Simulation summary

According to DFT (r2SCAN), HfNbBe4 in F-43m has a formation energy of -0.15 eV/atom.
According to DFT (r2SCAN), CuMnF4 in C2/m has a magnetic moment of 0.67 μB/atom.
According to r2SCAN+rVV10, LuZn2PS2 in P6_3mc has a magnetic moment of 0.00 μB/atom.
According to DFT (PBE), NbNiP in Pnma has a magnetic moment of 0.00 μB/atom.
At the r2SCAN+rVV10 level, K2AgAsSe4 in I-42m shows a formation energy of -0.68 eV/atom.
At the DFT (r2SCAN) level, CrVS3 in P-31c (remark: the magnetic order is undecided) shows a magnetic moment of 0.60 μB/atom.
At the DFT (r2SCAN) level, CaLu4ON4 in I4/mmm shows a calculated band gap of 0.27 eV.
At the DFT (r2SCAN) level, Hf2Ni3Si4 in Cmce shows a density of 8.98 g/cm³, an energy above competing phases of -7 meV/atom, a cohesive energy of 5.80 eV/atom and a states at Fermi level of 0.333 per eV per atom.
According to HISS, Cs2LiLaSb2 in P-4m2 has a calculated band gap by HISS of 2.14 eV and a calculated excess of the least direct gap over the band gap by HISS of 0.18 eV.
At the hybrid DFT (HSE06) level, O3-NaTiO2 in R-3m shows a calculated band gap of 2.03 eV.
According to DFT (r2SCAN), In2Ti3TeO12 in C2 has a formation energy of -2.42 eV/atom.
According to DFT (r2SCAN), MgSn2F6 in Fdd2 has a volume of 21.1 Å³/atom.